DFT results

Crystal	Symmetry	Method	Average Bader volume of Ir [Å³]	Average Bader volume of Cu [Å³]	Average Bader volume of Zn [Å³]
Zn₃CuIr	C2/m, monoclinic	r2SCAN	19.1	12.7	11.6